Computed values

## pristine Co(0001), MoF6 adsorbed, 0.84 nm² supercell
transition-state theory on rev-vdW-DF2//r2SCAN+rVV10 results
remark: this method missed its lab check on desorption
activation energy for molecular desorption from the Arrhenius equation at 250 °C: 1.13 eV
log10 of the rate constant for non-dissociative desorption in s⁻¹ at 150 °C: 2.2
log10 of the rate constant for non-dissociative desorption in s⁻¹ at 250 °C: 4.8
log10 of the rate constant for non-dissociative desorption in s⁻¹ at 350 °C: 6.5
log10 of the rate constant for non-dissociative desorption in s⁻¹ at 450 °C: 7.8

## otherwise H-passivated Si(111) surface, reaction CH3* + H* → CH4(g) (recombinative desorption) at two neighbouring top atoms (Ge-CH3 and Ge-H), 1.15 nm² surface cell
r2SCAN+rVV10 results
remark: a state with two lone dangling bonds may have a lower, spin-polarized form
ΔZPE of reaction (to separated products): 0.01 eV